Simulation summary

## RbZr$_{3}$Ir$_{3}$Pt$_{2}$AlAs$_{3}$ (R3m, no. 160)
r2SCAN meta-GGA results
total magnetic moment per atom: 0.00 Bohr magnetons per atom